First-principles data

Rb2VRh3As4 in Cmme / r2SCAN+rVV10 (remark: the magnetic order is undecided) / maximum local moment m_max 1.60 μB / μ_0M_s 0.00 T / absolute value of the spin polarization at EF 0.0 % / lowest energy among non-FM spin configurations, referenced to FM -3 meV per magnetic atom
Gd2Si2B in Cmcm / DFT-r2SCAN (remark: the magnetic order is undecided) / maximum local moment m_max 7.50 μB / μ_0M_s 0.00 T / absolute value of the spin polarization at EF 0.0 % / lowest energy among non-FM spin configurations, referenced to FM -13 meV per magnetic atom
Cr3MoO8 in Immm / PBE+U / maximum local moment m_max 2.30 μB / μ_0M_s 0.74 T / absolute value of the spin polarization at EF 100 % / lowest energy among non-FM spin configurations, referenced to FM 17 meV per magnetic atom
Cl3CrNa in I4/mcm / r2SCAN+U+rVV10 / maximum local moment m_max 3.39 μB / μ_0M_s 0.00 T / lowest energy among non-FM spin configurations, referenced to FM -57.8 meV per magnetic atom
plutonium(VI) oxide in Pm-3m / DFT-r2SCAN / maximum local moment m_max 2.26 μB / μ_0M_s 0.34 T / absolute value of the spin polarization at EF 100 % / lowest energy among non-FM spin configurations, referenced to FM 64 meV per magnetic atom
OsP in Pnma / r2SCAN+rVV10 / maximum local moment m_max 0.21 μB / μ_0M_s 0.00 T / absolute value of the spin polarization at EF 0.0 % / lowest energy among non-FM spin configurations, referenced to FM -10.4 meV per magnetic atom
CeFe8Co4 in I4/mmm / DFT-r2SCAN / maximum local moment m_max 2.90 μB / μ_0M_s 1.89 T / absolute value of the spin polarization at EF 57 %
CeLiMg4 in F-43m / DFT-PBE / maximum local moment m_max 1.14 μB / μ_0M_s 0.00 T / absolute value of the spin polarization at EF 0.0 % / lowest energy among non-FM spin configurations, referenced to FM -19 meV per magnetic atom
As2FeRbZn in I-4m2 / r2SCANh / maximum local moment m_max 3.47 μB / μ_0M_s 0.00 T
Na2GdBiTe4 in Cccm / r2SCAN+rVV10 / maximum local moment m_max 7.03 μB / μ_0M_s 0.00 T / lowest energy among non-FM spin configurations, referenced to FM -4.1 meV per magnetic atom
Cl15Eu8F in Pm / r2SCAN+rVV10 / maximum local moment m_max 6.88 μB / μ_0M_s 1.11 T / lowest energy among non-FM spin configurations, referenced to FM 1 meV per magnetic atom
Cl2Eu2Se in P-3m1 / r2SCAN+rVV10 / maximum local moment m_max 6.85 μB / μ_0M_s 1.17 T / lowest energy among non-FM spin configurations, referenced to FM 2 meV per magnetic atom